Formula; Space group; Case; Method; Remark; Result
reaction H2O + Ga(OH)2(OGaCl2(H2O))(H2O) → GaCl2(OH)(H2O) + Ga(OH)3(H2O) in water; -; in pure water, 1 M undissociated molecules, continuum solvation only; ωB97M-V/C-PCM//B3LYP-D4; checked against only a few measurements; free energy of reaction ΔGr (T = 25 °C) 46.1 kJ mol⁻¹
a C vacancy with added H near the interface of nitrided SiO2 on the polar faces of 4H-SiC; -; 3.8 Å into the 4H-SiC from interface 1, the Si face, (0001), of 4H-SiC against nitrided SiO2; HSE06; "one site in one model; not checked against measurements"; "detachment energy of hydrogen as a free atom, with the charge state staying at +2 1.76 eV; detachment energy of hydrogen as a free atom, with the charge state staying at +1 2.56 eV; detachment energy of hydrogen as a free atom, with the charge state staying at 0 2.25 eV; H binding energy EB w.r.t. the free atom in the p-type limit (EF at the VBM of 4H-SiC, positive means bound) 2.51 eV; BE w.r.t. free H atom (positive = bound, midgap EF in 4H-SiC) 2.56 eV"
SiH2(NEt2)2 adsorbed on bare hexagonal La2O3(0001); -; coverage 0.62 per nm², intact; r2SCAN+rVV10; -; "closest bonding distance of adsorbate N to surface La 2.90 Å; closest bonding distance of adsorbate Si to surface O 1.69 Å; largest change in d(Si–H) from the free to the adsorbed molecule 0.108 Å; largest change in d(Si–N) from the free to the adsorbed molecule 0.080 Å; largest change in d(C–N) from the free to the adsorbed molecule 0.016 Å"
amorphous In-Ga-Zn oxide (In:Ga:Zn = 4:1:1); -; "O atom (bonded to 4 In; 2.55 Å from the defect) at interstitial H (charge -1; as a hydroxyl; nearest metals In at 2.4 Å, Ga at 2.5 Å, In at 2.5 Å, In at 2.6 Å and Zn at 2.7 Å)"; r2SCAN; "not checked against measurements; a learned potential made the glass; it may ionize in a larger cell; metals trap two of the electrons, and in HSE06 such forms are almost never as stable as charge +1; includes a lasting rearrangement of the glass; without the cell's charged background, about 0.2 eV higher per unit of positive charge; with the core hole its sign may differ"; "O 1s XPS binding energy shift (initial-state approximation) referenced to the mean of all O sites in the defect-free film 0.21 eV; O 1s binding energy shift in the initial-state approximation, relative to the same atom without the defect 0.16 eV"
diamond cubic Si; Fd-3m; Au on Si's site next to interstitial Mn, charge 0, spin 2, about Cs symmetry, nucleus: Si with 4 Si at 2.32 to 2.36 Å, 4.83 Å from the atom with the most spin; HSE06; "sensitive to the k-mesh; the isotropic part lacks core polarization"; "²⁹Si HFC Axx (principal value of smallest magnitude) -9.02 MHz; median-magnitude eigenvalue of A(²⁹Si) -9.13 MHz; ²⁹Si A-tensor eigenvalue of greatest magnitude -12.9 MHz"
γ-InSe (R3m) with Zn on 6.25% of the In sites (1.1×10²¹ cm⁻³); -; bulk layered crystal, periodic array of neutral dopants, site beside 3 Se and 1 In (in its layer's lower half, along z), at the undoped r2SCAN+rVV10 lattice, site symmetry 3m, no spin-orbit coupling; r2SCAN on r2SCAN+rVV10 geometries; "the same calculation in HSE06 missed its lab check; another form is close in energy, and other methods may prefer it"; "optical bandgap increase with EF lowered rigidly in the undoped host bands to give the same hole count 0.889 eV; hole optical mass from rigid-band filling of the pure host to the same carrier concentration 0.668 mₑ; unscreened Drude plasma frequency of the pure host with equivalent rigid-band hole doping 1.48 eV"
exchange reaction GeH3Cl(g) + SiH4(g) → GeH4(g) + SiH3Cl(g); -; -; ωB97X-D3(BJ); -; "ΔS_rxn at 298 K and 1 bar -0.4 J/(mol K); ΔZPVE from reactants to products 0.4 kJ mol⁻¹"
Ru; P63/mmc; Cu-N pair (Cu on Ru's site and interstitial N), 96-site supercell, 3.32 Å apart, sharing 3 host neighbours, N beside 6 Ru; PBEsol on rescaled r2SCAN geometries; not checked against measurements; E_bind (> 0 attractive, < 0 repulsive) 0.194 eV
hydroxylated (101) face of α-cristobalite SiO2 with 4.9 OH nm⁻² present as single silanols; -; "band of the torsion of OH bonded to Si (mixed with the Si-O stretch of OH bonded to Hf and Si; bend of OH bonded to Hf; one mode per cell) at the reacting site before the step O-HfCl2(OH)* + H2O → O-HfCl(OH)2* + HCl (earlier: HfCl4 binds at O-H and loses Cl as HCl, then H2O replaces the grafted group's Cl with OH, releasing HCl), lateral cell size 1.6 nm²"; rev-vdW-DF2; not checked against measurements; IR band intensity per simulation cell (electric field along the surface normal) 20 km/mol
an O vacancy with added 2 H near the interface of monoclinic HfO2(001) on amorphous SiO2; -; 0.2 Å into the monoclinic HfO2 from interface 1; TASK; "one site in one model; a metastable level in HSE06; includes a wider rearrangement of the stack; the same calculation in HSE06 missed its lab check"; E(+1/0) − Ev, m-HfO2 2.29 eV
gaseous Cr(PF3); -; name: (trifluorophosphine)chromium; G0W0@ωB97X-D3(BJ)//ωB97X-D3(BJ); not checked against measurements; "IE of occupied level 1, numbered from the top with degenerate levels merged 6.2 eV; IE of occupied level 2, numbered from the top with degenerate levels merged 7.8 eV; IE of occupied level 3, numbered from the top with degenerate levels merged 7.9 eV; IE of occupied level 4, numbered from the top with degenerate levels merged 12.8 eV; IE of occupied level 5, numbered from the top with degenerate levels merged 13.3 eV; IE of occupied level 6, numbered from the top with degenerate levels merged 16.3 eV"
hydroxylated α-Al2O3(0001) (15.3 bridging OH/nm²); -; ordered monolayer of the silanetriol C6H3F5O3Si (O-H* + R-Si(OH)3 → O-Si(OH)2R* + H2O, R = pentafluorophenyl), molecular coverage 3.41 nm⁻², 2 per periodic cell; rev-vdW-DF2; "not checked against measurements; the silanes aren't cross-linked"; "monolayer formation energy per molecule from the uncoated substrate and the vapor (negative values favorable) -0.32 eV; area-normalized reaction energy with respect to the uncoated substrate and the vapor (negative values favorable) -1.1 eV/nm²"